DFT results

Within DFT-HSE06, Rh$_2$AuGe (Fm$\bar{3}$m, cubic) is found to have a formation energy of -0.24 eV per atom.